1. IrCo4Ni2 in R3m, (11-20) surface, 3.8 Å film: r²SCAN density of states within about 0.2 eV of the Fermi level 0.935 states/eV per atom, spin polarisation near the Fermi level -60.47 %, largest spin moment on one atom 2.136 μB
2. CoLaGe2 in No. 63: SOGGA density of states within about 0.2 eV of the Fermi level 0.606 states/eV per atom
3. AlNiRhY2, thin (100)-oriented layer, about 8 Å thick (on the ordered crystal's own axes): BEEF-vdW density of states within about 0.2 eV of the Fermi level 0.882 states/eV per atom
4. Zr6N2O in Pnnm, (001) surface, 14.6 Å film: GGA-PBEsol density of states within about 0.2 eV of the Fermi level 0.651 states/eV per atom
5. Al4RhRu3 in No. 139, (100) surface plane, 10.5 Å film: MS-B86bl (remark: doubtful) density of states within about 0.2 eV of the Fermi level 0.672 states/eV per atom
6. IrLaGe2 in No. 63, (001) surface plane, 4.4 Å film: r²SCAN density of states within about 0.2 eV of the Fermi level 0.609 states/eV per atom
7. Al4Mn in No. 87, (110) surface plane, 4.4 Å film: WC density of states within about 0.2 eV of the Fermi level 0.499 states/eV per atom, spin polarisation near the Fermi level -10.85 %, largest spin moment on one atom 2.238 μB
8. AlLa2Mg in No. 123, (110) surface plane, 8.0 Å film: r2SCAN+D3(BJ)-ATM (remark: doubtful: the cells may differ in a second way, such as a distortion that only some of them made, so their differences needn't come from the stated change) density of states within about 0.2 eV of the Fermi level 0.927 states/eV per atom